Simulation summary

PBEsol gives a film, in (111) orientation, of ScMg3 (~8 Å thick, outermost Mg replaced by Pt) a density of states within about 0.2 eV of the Fermi energy of 0.818 states/eV per atom. PBE predicts that a (11-20) slab of CoPdO2 delafossite (7.2 Å slab) has a density of states within about 0.2 eV of the Fermi energy of 0.548 states/eV per atom. PBEsol gives a (100) film of TiSi (about 11 Å thick, with Zr for the outermost Ti) (remark: doubtful) a density of states within about 0.2 eV of the Fermi energy of 0.591 states/eV per atom. PBEsol predicts that a (110) slab of ZnCdPt2 (P4/mmm) (6.1 Å slab) has a density of states within about 0.2 eV of the Fermi energy of 0.299 states/eV per atom. PW91 predicts that WGeSi (Cmcm) (remark: doubtful) has a density of states within about 0.2 eV of the Fermi energy of 0.146 states/eV per atom. PBEsol predicts that a nanosheet of TaSeTe (R3m) (3L) has a density of states within about 0.2 eV of the Fermi energy of 0.864 states/eV per atom. PBE gives PtCuAl3 (P3m1) a density of states within about 0.2 eV of the Fermi energy of 0.202 states/eV per atom, a GH of 70.43 GPa, a VRH Young's modulus of 177.7 GPa, a c11 of 204.9 GPa, a c12 of 83.43 GPa and a c13 of 65.69 GPa. PBEsol predicts that the (001) surface of rock-salt LuS (Fm-3m) (21.2 Å film) (remark: doubtful: the k-mesh, or the interpolation on it, may be too coarse) has a density of states within about 0.2 eV of the Fermi energy of 0.377 states/eV per atom.